First-principles data

r2SCAN ΔSCF gives a Zn atom (neighbours O at 2.02, 2.05, 2.07, 2.11 and 2.42 Å; H at 1.85 Å; nearest metal Ga at 2.82 Å; 1.85 Å from the defect) at interstitial H (charge -1; as H on metal; nearest metals Zn at 1.9 Å, Ga at 2.0 Å, In at 2.1 Å, In at 3.1 Å and In at 3.1 Å) in In-Ga-Zn oxide (amorphous, 10:1:1 metal atomic ratio) (remark: not checked against measurements; a learned potential made the glass; usually not the lowest form at this charge; without the cell's charged background, about 0.2 eV higher per unit of positive charge) a core-level Zn 2p binding-energy shift (relative to its element's mean in the defect-free film) of 0.34 eV.

r2SCAN meta-GGA predicts that a Zn atom (neighbours O at 1.92, 2.05 and 2.12 Å; H at 1.63 Å; nearest metal Zn at 2.95 Å; 1.63 Å from the defect) at an O vacancy holding one H (charge +1; as H on metal; the missing O was bonded to 4 Zn; nearest metals Zn at 1.8 Å, Zn at 1.9 Å, Zn at 2.6 Å, Zn at 2.7 Å and Zn at 3.1 Å) in amorphous ternary oxide containing gallium and zinc in a mole ratio of 1 to 5 (remark: not checked against measurements; a learned potential made the glass; without the cell's charged background, about 0.2 eV higher per unit of positive charge; with the core hole its sign may differ) has an initial-state Zn 1s binding-energy shift (relative to its element's mean in the defect-free film) of 1.05 eV and an initial-state Zn 1s binding-energy shift (relative to the same atom without the defect) of 0.64 eV.

ωB97M-V//ωB97X-D3(BJ) predicts that the exchange reaction SiF2(CH3)2(g) + Al(CH3)3(g) → SiF(CH3)3(g) + Al(CH3)2F(g) (remark: not checked against measurements) has an activation enthalpy at 298 K (from separated reactants, singlet path) of 52.1 kJ/mol.

rev-vdW-DF2 predicts that boron adatom on a free-standing trigonal-prismatic (2H) MoSe2 monolayer (remark: the same atoms are lower as another defect; not checked against measurements) has a binding energy of the free neutral atom to the sheet (positive if bound) of 2.59 eV.

r2SCAN meta-GGA gives an H on metal at an O vacancy holding one H (charge -1; with two electrons trapped on metals) in amorphous In-Ga-Zn oxide (In:Ga:Zn = 4:1:1) (remark: such values missed their lab check, which had only other elements; a learned potential made the glass; most sites may ionize in a larger cell; some sites aren't minima in HSE06; some sites include a lasting rearrangement of the glass; most sites are probably less stable than at charge +1) a size of the quadrupole coupling C_Q of ²H (mean over 23 sites) of 0.059 MHz, a size of the quadrupole coupling C_Q of ²H (lowest of 23 sites) of 0.027 MHz, a size of the quadrupole coupling C_Q of ²H (highest of 23 sites) of 0.095 MHz, a scatter (1σ) of the size of the quadrupole coupling C_Q of ²H (over 23 sites) of 0.017 MHz, a size of the quadrupole coupling C_Q of ²H (mean over the 3 sites where it's bonded to 1 In) of 0.061 MHz and a size of the quadrupole coupling C_Q of ²H (mean over the 6 sites where it's bonded to 2 In) of 0.060 MHz.

r2SCAN meta-GGA predicts that O diffusion along the coherent interface of Ir(111) with Ru(0001) (surface cell ratio 1:1, misorientation 0°, Ru strain ε1 = 0.5%, ε2 = 0.5%) (remark: this method missed its lab check; an idealized interface) has a migration barrier of the interstitial O (along [-101]) of 1.44 eV and a migration barrier of the interstitial O (along [1-21]) of 1.44 eV.

optB88-vdW//rev-vdW-DF2 predicts that CH3 adsorbed on Si-terminated NbSi2(10-12) precovered with 16.3 F per nm² (1.53 nm² cell) (remark: the same calculation in rev-vdW-DF2 missed its lab check on clean surfaces; the surface itself rearranges; the layer rearranges into a higher form than its reference, and a lower one may exist; the layer has a lower arrangement that the search missed; may include a further rebuilding of the surface) has an adsorption energy (negative if bound) of -2.22 eV and a change in adsorption energy from the clean surface (positive if weaker) of 0.27 eV.

harmonic transition-state theory on RPBE//rev-vdW-DF2 gives the reaction Ti(N(CH3)2)3(Cp)* → Ti(N(CH3)2)2(Cp)* + N(CH3)2* on Si-terminated C54-TiSi2(111) precovered with 17.6 Ti per nm² (supercell area of 1.82 nm²) (remark: the program warned about an electronic state; an adsorbed state may be short-lived; the surface itself rearranges; may be too fast, as any rise to the separated fragments isn't counted) a log10 of the forward rate constant in s⁻¹ (200 °C) of 5.3, a log10 of the forward rate constant in s⁻¹ (300 °C) of 6.5 and a log10 of the forward rate constant in s⁻¹ (400 °C) of 7.4.

DD-PBE0 on HSE06 geometries gives the N–F complex (N_O–F_O) in rutile SnO2 in P4_2/mnm (charge +1, spin 1/2, about C2v symmetry, nucleus: Sn with 4 O at 2.01 to 2.05 Å, 1 N at 2.09 Å and 1 F at 2.24 Å, 2.09 Å from the atom with the most spin, mean of 2 alike) a net spin on the atom (in its Voronoi cell) of -0.007 electrons.

PBE0-D3(BJ) on r2SCAN+rVV10 geometries predicts that the reaction Si-OH + H2S → Si-SH + H2O of one molecule with one Si-OH bond in amorphous Si36O75H6 cell representing SiO2 with one OH per six silicon atoms (for cleavage of one 1.62 Å bond chosen for its low final-state energy, with attack on Si bound to 4 O and the leaving-group O joining 1 H and 1 Si at 118°) (remark: the glass is a bond-switching model) has a computed gap of the cell at Γ (before the molecule comes) of 8.32 eV, a computed gap of the cell at Γ (with the molecule beside it, before it reacts) of 6.54 eV, a computed gap of the cell at Γ (at the transition state) of 6.07 eV and a computed gap of the cell at Γ (in the product) of 6.64 eV.

PBE0-D3(BJ) on r2SCAN+rVV10 geometries gives the reaction Si-Si + H2 → Si-H + H-Si of one molecule with one Si-Si bond in amorphous SiO_x (x = 1.5) in a supercell of composition Si44O66 (at one 2.41 Å bond picked as typical, with the attacked Si bonded to 4 Si, and the leaving Si to 2 O and 2 Si at angles of 102°, 110° and 118° to the bond) (remark: the glass is a bond-switching model) a computed gap of the cell at Γ (before the molecule comes) of 5.01 eV, a computed gap of the cell at Γ (with the molecule beside it, before it reacts) of 5.00 eV, a computed gap of the cell at Γ (at the transition state) of 4.69 eV and a computed gap of the cell at Γ (in the product) of 4.83 eV.

PBEsol ΔSCF on r2SCAN geometries gives the Zr–N complex (Zr_Al–N_O) in sapphire (Al2O3) (charge 0, atom: N with 3 Al at 1.84 to 1.94 Å and 1 Zr at 1.91 Å, part of the defect) (remark: such values missed their lab check) a core-level N 1s binding-energy shift (relative to N on O's site at charge -1) of 0.92 eV.

RPBE//r2SCAN+rVV10 predicts that the reaction NH3(g) → NH2* + H* (dissociative adsorption) at two top atoms that face each other across a trough (bare Si and bare Si) on hydrogen-passivated silicon (110) surface outside the reaction site (1.25 nm² supercell) (remark: not checked against measurements) has an adsorption energy before reaction (negative if bound) of -1.17 eV and a reaction energy (from the separated reactants to the product) of -1.96 eV.

r2SCAN+rVV10 gives one Cl2 molecule on free-standing graphene with a hexagonal pore made by removing one C6 ring (dissociatively chemisorbed) (remark: one such state, which may not be the lowest) a distance of its centre of mass from the sheet's mid-plane of 0.33 Å, a lateral distance of its centre of mass from the defect's centre of 0.06 Å, a Bader charge of the molecule's atoms together of -0.23 e, a shortest distance from the molecule's Cl to the sheet's C of 1.71 Å, a Cl-Cl distance between the molecule's formerly bonded atoms of 2.871 Å and a largest displacement of an atom of the sheet of 0.53 Å.

r2SCAN on HSE06 geometries gives Mg on Si's site next to Si on N's site in beta-Si3N4 in P63/m (charge -2, spin 1/2, on the N site with 3 Si at a mean 1.74 Å, about Cs symmetry, nucleus: Si with 2 Si at 2.21 Å and 1 Mg at 2.46 Å, part of the defect and with the most spin) a net spin on the atom (in its Voronoi cell) of 0.462 electrons.

ωB97M-V/SMD//B3LYP-D4 gives the second intermediate in the aqueous cleavage of the Si-Si bond of Si(OH)3-Si(OH)3 (a cluster model of silicon) by water (3 further explicit waters, in pure water, associative path; at this point: with the bond broken and a new group on the center) an intrinsic atomic orbital charge on the central Si of 1.94 e and an intrinsic atomic orbital charge on the leaving Si of 0.93 e.

HSE06 hybrid DFT gives In on As's site near the interface of HfO2 on In-terminated InAs(001) (8.2 Å into the InAs from interface 1, the upper cation-terminated (001) face of InAs against HfO2, at a site bonded to 4 In) (remark: one site in one model; includes a wider rearrangement of the stack; not converged with the cell's size; this method missed its lab check) an effective correlation energy U (charge +2) of 0.26 eV.

RPBE gives Mo3Al in Pm-3n (Cr3Si-type phase, stretched in the [111] direction under uniaxial stress conditions) a true tensile stress (at 1% tensile strain) of 2.58 GPa, a true tensile stress (at 2.5% tensile strain) of 6.26 GPa, a true tensile stress (at 5% tensile strain) of 11.9 GPa, a true tensile stress (at 7.5% tensile strain) of 16.8 GPa, a true tensile stress (at 10% tensile strain) of 21.0 GPa and a true tensile stress (at 12.5% tensile strain) of 24.4 GPa.

r2SCAN ΔSCF on r2SCAN+rVV10 geometries gives a C atom (bonded to 2 H, O and C; C-O 1.47 Å, C-C 1.51 Å; one of 2 alike) of intact adsorbed Si(OEt)4 on Mo(110), with half a layer of O in threefold hollows (2×1) (coverage 0.89 per nm²) (remark: its lab check passed, but had no case like this; at best metastable, as a reacted form is lower) a core-level C 1s binding energy (from the Fermi level, calibrated to one measured line) of 286.44 eV.

r2SCAN+rVV10 predicts that the reaction O-Ni(dmap)* + H2O → O-Ni(OH)* + Hdmap (co-reactant's ligand exchange; following O-H* + Ni(dmap)2 → O-Ni(dmap)* + Hdmap; the grafted Ni is bonded to one O of the surface; dmap = 1-dimethylamino-2-propoxo) on α-cristobalite SiO2(101) with 4.9 single silanols per nm² (1.63 nm² cell) (remark: the reference surface isn't in its lowest form; the reference surface relaxed to a lower form) has a H-O distance at the transition state (a bond that the reaction forms) of 1.17 Å, a Ni-O distance at the transition state (a bond that the reaction forms) of 2.02 Å, a O-H distance at the transition state (a bond that the reaction breaks) of 1.25 Å, a Ni-O distance at the transition state (a bond that the reaction breaks) of 2.06 Å, a Ni-N distance at the transition state (a bond that the reaction breaks) of 2.11 Å and a lower bound on the transition state's imaginary frequency of 543 cm-1.

rev-vdW-DF2 predicts that the H-transfer step from adsorbed SiHC(CH3)(NCH3)2 to the Ni(111) surface, SiHC(CH3)(NCH3)2* → SiC(CH3)(NCH3)2* + H* (remark: the saddle is mainly another motion than the bond's breaking; further bonds break past the saddle) has a Si-H distance in the transition state (breaking bond) of 1.55 Å, a magnitude of the transition state's imaginary frequency (rigid slab) of 387 cm-1, a net Bader charge on the adsorbate in the transition state of -0.33 e and a zero-point correction to the forward barrier of -0.02 eV.

ωB97X-D3(BJ) predicts that the post-reaction complex of the ligand exchange SiF4 + AlI3 → SiF3I + AlFI2 in the gas phase (spin-zero state) has a Si-F distance (bond that the reaction breaks) of 3.01 Å, a Si-F Mayer bond order (bond that the reaction breaks) of 0.04, a Al-I distance (bond that the reaction breaks) of 4.11 Å, a Al-I Mayer bond order (bond that the reaction breaks) of 0.00, a Si-I distance (bond that the reaction forms) of 2.34 Å and a Si-I Mayer bond order (bond that the reaction forms) of 1.35.

ωB97X-D3(BJ) predicts that the HfI3 + SiCl3I abstraction channel of the gas-phase HfI4 + SiCl3 reaction has a transition-state entropy at 298 K and 1 bar (relative to the separated reactants, doublet path) of -153.2 J/(mol K) and a zero-point contribution to the transition-state enthalpy (relative to the separated reactants, doublet path) of 1.2 kJ/mol.

r2SCAN meta-GGA predicts that Ge on P's site at the P core of the 90° Shockley partial in InP in F-43m (Burgers vector 1/6⟨112⟩, line along ⟨110⟩, glide plane (111), core structure: glide set, with the double-period reconstruction, one defect per 16.7 Å of line) (remark: this method missed its lab check in Si; includes the potential of a charged line, which depends on the cell) has a binding energy to the dislocation (positive if they attract, Fermi level 0.49 eV above the valence band) of 1.01 eV and a binding energy to the dislocation (positive if they attract, Fermi level 1.03 eV above the valence band) of 1.01 eV.